First-principles data

We ran r²SCAN on the (100) facet of iridium monoboride (IrB) in P4/nmm (17.1 Å film) and found that its vacuum work function is 5.01 eV. We ran LDA on the IrRbTe2(11-20) surface in R-3m (4.1 Å film) and found that its vacuum work function is 3.34 eV. We ran r2SCAN+rVV10 on the (010) surface of FeSb2 in Pnnm (9.6 Å film) and found that its vacuum work function is 4.87 eV. When the Rh4Sc4Y5(110) surface in I4/m (8.3 Å film) is calculated with r²SCAN, the vacuum work function is 2.88 eV. We ran HSE03 on the (11-20) surface of TaMo2C in P63/mmc (6.0 Å film) (remark: doubtful: the cells may differ in a second way, such as a distortion that only some of them made, so their differences needn't come from the stated change) and found that its vacuum work function is 3.68 eV. We ran GGA-PBEsol on I substituting for Se (next to 1 Rh and 2 Sb) in a sheet of RhSbSe4 (1 in 24) and found that its vacuum work function is 4.87 eV. When the (110) surface of Nb4RhPt3 in P4/mmm (9.9 Å film) is calculated with GGA-PBEsol, the vacuum work function is 4.45 eV. We ran r²SCAN on the (100) surface of Pt4Pd3 in Immm (5.5 Å film) and found that its vacuum work function is 5.30 eV. When the InCuAg4(11-20) surface in P3m1 (7.3 Å film) is calculated with r²SCAN, the vacuum work function is 4.17 eV. We ran r²SCAN on the CoAuIn2Sb2(11-20) surface in R-3m (8.9 Å film) and found that its vacuum work function is 4.54 eV. We ran GGA-PBEsol on the AgNbHf(100) surface in P4/nmm (6.8 Å film) and found that its vacuum work function is 3.77 eV. When a freestanding sheet of Ta3Te2 in I4/mmm (1 layer) is calculated with rVV10 (remark: doubtful), the vacuum work function is 3.81 eV. When the HfGe(110) surface in Cmcm (10.4 Å film) is calculated with GGA-PBEsol, the vacuum work function is 3.11 eV. When the Al3ZnMg3Ge2(10-10) surface in P-62m (5.8 Å film) is calculated with r2SCAN+rVV10, the vacuum work function is 4.28 eV. When a (100) slab of PdBaGe3 (about 9 Å thick) is calculated with BLYP, the vacuum work function is 3.39 eV. When a (110) slab of CuNi2Sb (about 10 Å thick, with Ag for the outermost Cu) is calculated with GGA-PBEsol, the vacuum work function is 4.60 eV.